Calculated properties

| Crystal | Space group | System | Method | Remark | Result |
|---|---|---|---|---|---|
| AlN (10-10) face with all top aluminum sites singly occupied by OH and all top nitrogen sites singly occupied by hydrogen | - | C atom (bonded to 3 H and N; one of 8 alike) of intact adsorbed Hf(NMe2)4, coverage 1.08 per nm² | r²SCAN+rVV10 | the surface is metastable, as it has a lower form; at best metastable, as a reacted form is lower | min. C-H bond distance 1.09 Å; longest C-H bond distance 1.10 Å; C-N bond distance 1.46 Å; height relative to the topmost heavy atom of the surface before adsorption 3.1 Å |
| the intermediate in the aqueous cleavage of the Si-H bond of SiH(OH)2-H by HF | - | 3 further explicit waters, etchant at 1 mol/L, associative path; at this point: adduct | ωB97M-V/SMD//B3LYP-D4 | - | Si–H(leaving group) Wiberg bond index 0.84; IAO atomic charge at the Si centre 1.41 e; net atomic charge of the leaving H from IAO population analysis -0.25 e; new-bond Si–F Wiberg index 0.44 |
| diamond cubic Si | - | Co–Ga complex (Co_i–Ga_Si), charge 0, spin 1, about C3v symmetry, nucleus: Si with 4 Si at 2.35 to 2.36 Å, 4.49 Å from the atom with the most spin, mean of 6 alike | DFT-HSE06 | - | Voronoi atomic spin population ρ 0.006 electrons; s-orbital spin population in the atom's PAW sphere 0.001 electrons; site-projected net spin of p character (PAW sphere) 0.002 electrons |
| interstitial H near the interface of SiO2 on the polar faces of Al0.25Ga0.75N | - | 1.0 Å into the amorphous SiO2 from interface 1, the metal face, (0001), of Al0.25Ga0.75N against SiO2, bonded to 1 O at charge +1, bonded to 1 Ga at charge -1, Fermi level at the VBM of Al0.25Ga0.75N, against H2 molecules | DFT-HSE06 | one site in one model; not checked against measurements | E_f (q = +1) -2.92 eV; E_f (q = -1) 2.74 eV |
| corundum (Al2O3) | - | Al-site Re (ReAl), net spin 1 μB at charge +3 and 2 μB at charge +2 | DD-r²SCAN | - | configuration-coordinate difference ΔQ between the q = +3 and q = +2 equilibrium geometries 1.18 amu^½ Å; largest atomic displacement between the +3 and +2 charge states 0.13 Å |
| In2O3 (amorphous) | - | In atom (bonded to 5 O; 3.65 Å from the defect) at two interstitial H from a split H2 (charge 0; as one H on metal and a hydroxyl; the metals nearest to either H are In at 1.7 Å, In at 2.7 Å, In at 2.8 Å, In at 2.9 Å and In at 3.2 Å) | HSE06 on r²SCAN geometries | such values missed their lab check, which had only other elements; a learned potential made the glass; includes a lasting rearrangement of the glass | indium-115 quadrupolar coupling C_Q -101 MHz |
| *CH3OH → *CH2OH + *H on Rh(211) predosed with chlorine to 5.6 atoms nm⁻² | - | 1.07 nm² cell | rev-vdW-DF2 | the barrier may be too high, as the path starts above the reactants' lowest state | carbon-hydrogen distance in the activated complex (bond being broken) 1.56 Å; imaginary frequency of the transition state (magnitude, rigid slab) 856 cm-1; Bader charge on the adsorbate in the transition state (net) 0.13 e; ΔZPE‡ (forward) -0.17 eV |
| vacancy-compensated La-doped Pca2₁ HfO2, La on 6.25% of cation sites and vacancies on 1.56% of O sites | - | (111) film at +1% biaxial strain, one quasi-random Hf30La2O63 cell, lowest unconstrained path found for polarization reversal in 32 formula units | DFT-r2SCAN | not checked against measurements | transition-state energy for polarization switching, relative to the initial polar state 55.5 meV per formula unit |
| SiH2Cl2(ads) → SiH2Cl(ads) + Cl(ads) on NbSi2(10-12) (Si termination, Si precoverage 13.7 nm⁻²) | - | 1.53 nm² cell | RPBE//rev-vdW-DF2 | not checked against measurements; the surface itself rearranges; the layer has a lower arrangement that the search missed | energy change of the surface reaction, each species adsorbed on its own -1.10 eV |
| MoCl5 on Mo(110) with 14.3 preadsorbed Al atoms per nm² | - | 1.12 nm² cell | rev-vdW-DF2 | it may split as it lands | net Bader charge of the adsorbate -3.25 e; change in work function due to adsorption 0.99 eV; highest harmonic wavenumber of the adsorbate 345 cm-1 |
| bare (100)-oriented germanium surface with asymmetric dimers in a primitive (2×2) pattern | - | C atom (bonded to H, C and N; C-C 1.36 Å, C-N 1.38 Å) of intact adsorbed pyrrole, coverage 0.78 per nm² | r²SCAN ΔSCF on r²SCAN+rVV10 geometries | less sure, as electrons probably drifted into a level that the hole pulls down | EB(C 1s) (adsorbate-free surface E_vac = 0, calibrated to one experimental line) 290.39 eV |
| amorphous gallium-zinc oxide (1:2 Ga:Zn) | - | Ga atom (bonded to 4 O; 3.47 Å from the defect) at an O vacancy (charge 0; the missing O was bonded to 2 Ga and 1 Zn; nearest metals Zn at 1.5 Å, Ga at 1.9 Å, Ga at 2.4 Å, Ga at 2.9 Å and Zn at 3.2 Å) | DFT-r2SCAN | such values missed their lab check; a learned potential made the glass; includes a lasting rearrangement of the glass | nuclear quadrupole coupling constant C_Q of ⁷¹Ga -29.3 MHz; EFG asymmetry parameter η 0.85 |
| surface reaction Si3H8* → SiH3SiH2* + SiH3* over Si-terminated tetragonal MoSi2(112) pre-covered by 9.7 adsorbed CO per square nanometre | - | 1.24 nm² cell | rev-vdW-DF2 | this method missed its lab check on clean surfaces' barriers; the layer has a lower arrangement that the search missed; the surface itself rearranges; counts from the reactant's rearranged layer; may include a further rebuilding of the surface; only an estimate, as no saddle converged | ETS relative to the gas-phase reactant 2.35 eV |
| magnesium-doped 3C-SiC (F-43m) with [Mg_Si] = 7.6×10²⁰ cm⁻³ (1.56% of that sublattice) | - | periodic array of neutral dopants, at the undoped r2SCAN lattice, no spin-orbit coupling | TASK on r²SCAN geometries | not checked against measurements; the valence band edge is ill-defined | doping-induced valence-band-edge shift ΔEv for the lowest split component (majority spin) -0.245 eV; spectral weight of the lowest level of the split valence band edge (majority spin) 24 %; doping-induced shift of the second-lowest level of the split valence band edge (majority spin) 0.070 eV; share of the valence-band-edge spectral weight in its second-lowest split component (majority spin) 75 % |
| otherwise H-covered Ge(111) | - | reaction CH3* + H* → CH4(g) (recombinative desorption) at two neighbouring top atoms (Ge-CH3 and Sn-H), 1.25 nm² cell | r²SCAN+rVV10 | - | zero-point energy correction to the activation energy -0.09 eV; ZPE contribution to the reaction energy, taken to the separated products 0.04 eV |
| Ga3AlP4 | P-43m | I on P's site, an ordered alloy | DFT-HSE06 | a further charge may be stable | highest thermodynamically stable charge state 2 e; lowest stable net charge 0.00 e |
| 4H-SiC | P63mc | Al on Si's site next to Sc on Si's site, 4H polytype, charge -1, spin 1/2, on the hexagonal site of Si and the quasi-cubic site of Si, about Cs symmetry, nucleus: Si with 4 C at 1.83 to 1.88 Å, 1.83 Å from the atom with the most spin, mean of 2 alike | PBEsol on HSE06 geometries | - | Voronoi atomic spin population ρ 0.007 electrons |
| hexagonal GaN | - | N–Mn complex (N_i–Mn_Ga), charge 0, spin 5/2, about C1 symmetry, nucleus: Mn with 5 N at 1.89 to 2.07 Å, part of the defect and with the most spin | DFT-HSE06 | transition-metal guests' couplings missed their lab check; a state with opposed spins is lower; not HSE06's ground state; the orbital term is left out, and may be large | isotropic part of the manganese-55 hyperfine interaction -89.1 MHz; ⁵⁵Mn anisotropic hyperfine coupling b (A∥ = a + 2b) -17.7 MHz |
| amorphous 5:1:3 indium-gallium-zinc oxide | - | O atom (bonded to 3 In; to 4 In without the defect; 1.81 Å from the defect) at an O vacancy (charge +2; the missing O was bonded to 2 In and 1 Ga; nearest metals In at 1.4 Å, In at 2.5 Å, Zn at 2.9 Å, Ga at 3.0 Å and Zn at 3.3 Å) | LAK on r²SCAN geometries | such values missed their lab check; a learned potential made the glass; includes a lasting rearrangement of the glass | ¹⁷O QCC (C_Q) 5.05 MHz |
| monoclinic ZrO2 | P2_1/c, monoclinic | Sr–Nb complex (SrZr–NbZr), charge -2, spin 1/2, about C1 symmetry, nucleus: Zr with 7 O at 1.99 to 2.31 Å, 3.92 Å from the atom with the most spin | DFT-HSE06 | - | Voronoi atomic spin population ρ 0.018 electrons; s-orbital spin population in the atom's PAW sphere 0.001 electrons; d contribution to the site's PAW-sphere spin magnetisation 0.014 electrons |
| cubic AlOs | Pm-3m, cubic | freestanding 1.06-nm-thick (110)-oriented thin film, 5 atomic layers | DFT-r2SCAN | - | electronic density of states at the Fermi energy, N(EF) 0.926 states/(eV atom) |
| hexagonal MoC | P-6m2, hexagonal | Mo-site Li (LiMo) | optB86b-vdW on r²SCAN geometries | not checked against measurements | dissolution energy of Li with elemental bulk Li and Mo as reference states 3.78 eV |
| the reaction Si3H8* → SiH3SiH2SiH2* + H* on Ni/Si-terminated NiSi(111) precovered with 1.9 (EtCp) per nm² | - | 1.54 nm² cell | optB88-vdW//rev-vdW-DF2 | not checked against measurements | energy change of the surface reaction, each species adsorbed on its own -1.36 eV |
| amorphous In-Ga-Zn oxide (In:Ga:Zn = 1:4:1) | - | metal with a share of the trapped electrons at interstitial H (charge -1; with two electrons trapped on metals) | HSE06 ΔSCF on r²SCAN geometries | not checked against measurements; a learned potential made the glass; without the cell's charged background, about 0.2 eV higher per unit of positive charge; some sites may ionize in a larger cell; some sites include a lasting rearrangement of the glass; most sites are probably less stable than at charge +1 | Zn 2p XPS binding-energy shift from the element's average in the defect-free film (mean over 6 Zn-occupied sites) -0.33 eV; Zn 2p CLS (min. of 6 Zn sites, site BE minus average Zn BE in the defect-free film) -0.57 eV; ΔBE(Zn 2p) relative to the Zn mean in the defect-free film (max of 6 Zn sites) 0.02 eV |
| Ir30Ta45N25 in the amorphous state | - | melt-quenched | LDA on PBEsol geometries | a learned potential made the glass | Fermi-level density of states 0.49 states/(eV atom) |
| displacement of 3 H2O from [Ca(H2O)9]²⁺ by Br⁻ to yield [CaBr(H2O)6]⁺ in water | - | - | LC-ωPBE-D3(BJ)/SMD//B3LYP-D4 with no outer waters | the same calculation in ωB97M-V/SMD missed its lab check; the method's mean absolute error on like measurements is 10.4 log units | log stability constant (log₁₀ K) at 25 °C 8.3 |
| cubic Y2O3 | Ia-3 | Ti on Y's site, on the Y site with 6 O neighbours at a mean 2.28 Å, net spin 1 μB at charge +2 and 0 μB at charge +1, in a metastable form at charge +1 | DFT-r2SCAN | one charge would lose its carrier to a band; the host itself traps this carrier about as well; this method missed its lab check | charge-state transition level (2+/+) referenced to the VBM -0.29 eV; charge-state transition level (2+/+) under the CBM 4.96 eV |
| bare MgO(100) | - | reaction MgCl2(N2H4)* + 2 H* (on O) → Mg vacancy holding 2 H + MgCl2(N2H4)(g) at a top Mg atom (originally bonded to 5 O), 1.41 nm² cell | RPBE//r²SCAN+rVV10 | not checked against measurements; a state may be metastable | E_des of the etch product 1.51 eV |
| K interstitial in a-TiB2 | - | relaxed from the largest voids, mean over sites | DFT-r2SCAN | a learned potential made the glass | Bader effective charge of K at the easiest hop's saddle, positive for electron loss 0.47 e; atomic volume of K from Bader analysis, saddle point of the easiest hop 13.2 Å3; on-site magnetic moment of potassium at the saddle point of the lowest-activation-energy hop 0 μ_B; closest-atom distance from K at the transition state of the lowest-barrier diffusion hop 2.34 Å |
| tetragonal ordered Ga0.5Al0.5Sb | P-4m2, tetragonal | Ga-site Er (ErGa), an ordered alloy | DD-RSH-CAM | - | sole stable charge state 0.00 e |
| alpha-cristobalite SiO2 (101) surface carrying 4.9 × 10¹⁴ single silanols/cm² | - | band of the bend of OH bonded to Si (mixed with the Si-O stretch of OH bonded to Si; the higher in wavenumber of 2 such; one mode per cell) at the reacting site after the step La-O-H* + HfCl4 → La-O-HfCl3* + HCl (earlier: LaCp3 binds at O-H and loses Cp as CpH, then H2O replaces the grafted group's Cp with OH, releasing CpH (twice)), 1.6 nm² cell | r²SCAN+rVV10 | not checked against measurements; the product may have lower forms | infrared intensity per cell for polarization perpendicular to the surface 2.9 km/mol |
| gaseous As(NHMe)3 | - | name: tris(methylamino)arsine | binary-encounter-Bethe (BEB) theory on G0W0 levels//ωB97X-D3(BJ) | not checked against measurements | electron-impact total ionization cross section (TICS) at 70 eV 21.5 Å²; electron-impact total ionization cross section (TICS) at 100 eV 20.8 Å²; electron-impact total ionization cross section (TICS) at 200 eV 16.3 Å²; electron-impact total ionization cross section (TICS) at 500 eV 9.49 Å²; electron-impact total ionization cross section (TICS) at 1000 eV 5.73 Å² |